Crystal & Symmetry & Method & ΔEf [eV per atom] \\
\hline
LuNiSi & P63/mmc & DFT-r2SCAN & -0.80 \\